When the (010) surface of GaAlSb2 in Pmc21 (15.2 Å film) is calculated with PBE+D3(BJ), the ionization energy is 4.49 eV.
When a sheet of MgZnBr4 in P2/m (1 layer) is calculated with PBE+D3 (remark: doubtful: it includes the strain energy of another functional's geometry), the formation energy is -1.29 eV per atom.
When a S atom occupying a Sb lattice site (S_Sb) in InAlPSb in R3m (1 in 7) is calculated with PBE (remark: doubtful), the density of states within about 0.4 eV of the Fermi level is 0.157 states/eV per atom.
We ran revPBE on Pb4S2TeSe in Fmm2 (remark: doubtful: it includes the strain energy of another functional's geometry) and found that its energy of mixing from Pb2STe and Pb2SSe in the Pmm2 structure is 6.275 meV/atom.
We ran PBE on a neutral O vacancy (site 2 of 8) in Hf3ZrO8 in P1 (24-atom cell, from the pure elements) and found that its formation energy is 6.19 eV.
When the (11-20) surface of ilmenite CdSnO3 in R-3 (11.0 Å film) is calculated with AM05 (remark: doubtful: it includes the strain energy of another functional's geometry), the surface energy is 1.17 J/m².
When Si4GeSn3 in P2 is calculated with PET-MAD-S 1.6 (machine-learned potential), the shear modulus (Hill average) is 34.91 GPa and the Young's modulus (Hill average) is 88.27 GPa.
We ran PBE on Rb2K2SeS4 in Cmm2 and found that its volume is 33.5 Å³ per atom.
We ran PBEsol on Ta6SnPb in Pm-3 and found that its theoretical band gap is 0.00 eV.
Experiment gives CoFe (Pm-3m) an ordered moment of 2.9 μB (for Fe). We ran PBEsol on CsCl-type CoFe and found that its density of states within about 0.4 eV of the Fermi level is 0.715 states/eV per atom, its spin polarisation near the Fermi level is -55.00 % and its largest spin moment on one atom is 2.737 μB.
We ran PBEsol on a Sn atom occupying a Sb lattice site (Sn_Sb) in Al3As2Sb in Imm2 (1 in 5) and found that its substitution energy is 1.23 eV.
When a sheet of Bi2Sb2SeTe5 in Pm (2 layers) is calculated with PBE+D3(BJ) (remark: doubtful), the electron affinity is 4.52 eV.
When Pb5S4Se in C2/m is calculated with PBEsol, the lattice constant a is 7.271 Å, the lattice constant b is 4.198 Å and the lattice constant c is 17.30 Å.
When the (001) surface of KNa2SbS4 in I-42m (7.8 Å film) is calculated with PBEsol, the electron affinity is 3.85 eV.
We ran MACE-MPA-0 (machine-learned potential) on MgRuO3 in R3c and found that its bulk modulus is 174 GPa.
We ran PBE on the (010) face of W2MoGe2Si4 in Imm2 (9.8 Å film) and found that its density of states within about 0.2 eV of the Fermi level is 0.568 states/eV per atom.
We ran r2SCAN on the (11-20) surface of GaBP2 in R3m (7.0 Å film) and found that its theoretical smallest direct gap is 1.296 eV.
We ran LDA on CaBeZnGe2 in P4/nmm and found that its theoretical band gap is 0.00 eV.
We ran PBEsol on a neutral Sn-on-Hf antisite defect (Sn_Hf) in HfSnO4 in Cmmm (under -0.75% of biaxial strain in the (001) plane ({001} on the underlying tetragonal axes), 24-atom cell, from the pure elements) (remark: doubtful) and found that its formation energy is 5.69 eV.
When the (10-10) surface of hcp La in P63/mmc (9.5 Å film) is calculated with PET-OMat-S (machine-learned potential), the surface energy is 0.62 J/m².
When WMoSe3Te in C2/m is calculated with PBE, the hole mass (harmonic mean over directions) is 1.029 m_e.
We ran PBE on a neutral Cu-on-Al antisite in AuCuAl4 in I422 (24-atom cell) and found that its density of states within about 0.4 eV of the Fermi level is 0.354 states/eV per atom.
We ran PBE on a N atom occupying an O lattice site (N_O) in Mg2ZrO4 in I-42d (12.5% N) and found that its net spin moment of the cell is 1 μB and its largest spin moment on one atom is 0.888 μB.
We ran RPBE on a Zr atom occupying a Sr lattice site (Zr_Sr) in Ba2SrPbO in P4/mmm (under +3.6% of biaxial strain in the (001) plane, 25% Zr) (remark: doubtful: the moment doesn't fit the electron count, so bands are partly filled on this k-mesh) and found that its net spin moment of the cell is 0.768 μB and its largest spin moment on one atom is 0.803 μB.
When a Te atom occupying an As lattice site (Te_As) (site 4 of 4) in In3GaAs4 in R3m (1 in 16) is calculated with PBEsol (remark: doubtful), the substitution energy is 0.32 eV.
When ZnCdO2 in P4/mmm is calculated with SevenNet-l3i5 (machine-learned potential) (remark: doubtful: the cell and its end members may not have kept one structure), the energy of mixing from CdO and ZnO in the Fm-3m structure is 102.8 meV/atom.
We ran HSE03 on the (010) surface of AlGa2B3N6 in Cm (4.3 Å film) and found that its ionization energy is 5.52 eV.
When LaAgSb2 in P4/nmm is calculated with PBEsol, the formation energy is -0.78 eV per atom.
We ran PBEsol on the (11-20) surface of GeSi3 in P3m1 (3.9 Å film, hydrogen-capped) and found that its theoretical band gap is 2.85 eV.
In experiments on BP (zincblende, F-43m), the band gap is 2.1 eV (300 K). When wurtzite BP is calculated with PBE, the theoretical band gap is 1.12 eV.
When La4S5O in Cm is calculated with PBE, the lattice constant a is 17.10 Å, the lattice constant b is 4.284 Å, the lattice constant c is 7.790 Å, the density is 4.719 g/cm³, the mean distance to the nearest neighbour is 2.682 Å and the β of the conventional cell is 115.5 °.
We ran PET-OMat-S (machine-learned potential) on the (001) face of InGaAlN3 in P2_1 (9.8 Å film) and found that its surface energy is 1.82 J/m².